Simulation summary

At the r²SCAN level, Ga on Hf's site next to Si on Hf's site in HfZrO4 in Pc (polar orthorhombic phase, Hf and Zr in alternate (001) planes, charge -1, C1 symmetry, local vibrational mode: the 3rd highest of 3) (remark: its lab check passed, but had no case like this) shows a harmonic vibrational frequency of 837 cm^-1, a harmonic frequency with the defect's ²⁸Si replaced by ³⁰Si of 826 cm^-1 and an ω_harm (¹⁶O→¹⁸O, one O at 1.66 Å from defect Si) of 823 cm^-1.

At the PBEsol level, the band of the Si-O stretch of OH bonded to Si (the higher in wavenumber of 2 such; one mode per cell) at the reacting site after the step O-SiMe3* + SiH2(NEt2)2 → O-SiH2(NEt2)* + SiMe3(NEt2) (earlier: SiMe3(NMe2) binds at O-H and loses NMe2 as HNMe2) on alpha-cristobalite SiO2 (101) surface carrying 4.9 × 10¹⁴ single silanols/cm² (in-plane cell area of 1.6 nm²) (remark: such values missed their lab check in r2SCAN+rVV10; the product may have lower forms) shows a harmonic frequency of 954 cm^-1.

At the rev-vdW-DF2 level, the band of the bend of OH bonded to two Hf (the 2nd highest in wavenumber of 6 such; one mode per cell) at the reacting site before the step O-H* + O-HfCl3* → (O)2HfCl2* + HCl (earlier: HfCl4 binds at O-H and loses Cl as HCl) on a-HfO2 with 6.7 surface OH sites per nm² (in-plane cell area of 1.2 nm²) (remark: such values missed their lab check in r2SCAN+rVV10; one small patch, and a learned potential made the glass) shows a harmonic frequency of 905 cm^-1.

At the r²SCAN+rVV10 level, the band of the Si-N stretch of NH2 bonded to Si (mixed with the motion of the slab's own bonds; 7 modes per cell) at the reacting site before the step N-H* + MoF6 → N-MoF5* + HF on β-Si3N4(0001) with 6.0 NH2 and 6.0 NH per nm² (1.5 nm² cell) (remark: such values missed their lab check in r2SCAN+rVV10; other bonds also changed, which the equation doesn't show) shows a mean harmonic wavenumber weighted by IR intensity of 835 cm^-1 and a harmonic freq. (deuterated, H → D) of 790 cm^-1.

According to PBEsol, the band of the wag of SH2 bonded to Zn (mixed with the rock of SH2 bonded to Zn; the lower in wavenumber of 2 such; one mode per cell) at the reacting site after the step S-H* + HfCl4 → S-HfCl3* + HCl on one-third dissociated H2S monolayer on zinc-blende ZnS(110) (one molecule per surface Zn, fragments SH and H) (in-plane cell area of 1.2 nm²) (remark: the product may have lower forms) has a harmonic frequency of 468 cm^-1.

According to r²SCAN+rVV10, the band of the skeletal bend at N bonded to two Al and two C (mixed with the symmetric Al-N stretch of N bonded to two Al and two C; one mode per cell) at the reacting site after the step SiMe3* → SiMe2* + Me* (earlier: SiMe3(NMe2) dissociates at its bond to NMe2) on bare aluminum (111) substrate (in-plane cell area of 1.1 nm²) (remark: such values missed their lab check in r2SCAN+rVV10; the product may have lower forms) has a harmonic frequency of 498 cm^-1 and a harmonic freq. (deuterated, H → D) of 433 cm^-1.

At the rev-vdW-DF2 level, the band of the O-H stretch of OH bonded to Al and Hf (one mode per cell) at the reacting site after the step O-H* + HfCl4 → O-HfCl3* + HCl on a-Al2O3 with 7.2 surface OH sites per nm² (in-plane cell area of 1.1 nm²) (remark: such values missed their lab check in r2SCAN+rVV10; one small patch, and a learned potential made the glass; other bonds also changed, which the equation doesn't show; the product may have lower forms) shows a harmonic frequency of 3703 cm^-1.

According to r²SCAN+rVV10, the band of the O-H stretch of weakly hydrogen-bonded OH bonded to two Zn (one mode per cell) at the reacting site after the step O-H* + MoO2Cl2 → O-MoO2Cl* + HCl on a-InGaZnO4 with 6.9 surface OH sites per nm² (in-plane cell area of 1.2 nm²) (remark: such values missed their lab check in r2SCAN+rVV10; one small patch, and a learned potential made the glass; the product may have lower forms) has a harmonic frequency of 3713 cm^-1 and a harmonic freq. (deuterated, H → D) of 2704 cm^-1.